trigonal BaGe2LaZn2 (P-3m1); r²SCAN; electronic DOS in a window of about ±0.2 eV centered on the Fermi energy 0.503 states/eV per atom; intraband plasma frequency ωp (isotropic average) 2.264 eV; Drude ħω_p (ab-plane component) 2.690 eV; bare c-axis plasma frequency ωp,c 0.948 eV; ρ0λ averaged over transport directions 30.50 10⁻¹⁶ Ω m²; bulk resistivity × MFP, basal plane 22.39 10⁻¹⁶ Ω m²
Cs2PdF6 (P-3m1); HLE16; average electronic part of the relative permittivity 2.294; static refractive index n(0) averaged over directions 1.514; birefringence Δn (ne − no) -0.034
post-perovskite GeMgO3 (Cmcm), ε_biax = +0.5% in the (100) plane; GGA-PBEsol; min. optical phonon freq. at Γ (imag. as negative) 120.8 cm⁻¹; average electronic part of the relative permittivity 4.032; static refractive index n(0) averaged over directions 2.008; vs experiment: unstrained GeMgO3 (phase not stated): refractive index 1.755 (at 589 nm, middle principal value)
tetragonal CuHfRhZn (I-4m2); GGA-PBEsol; atomic volume 15 Å3/atom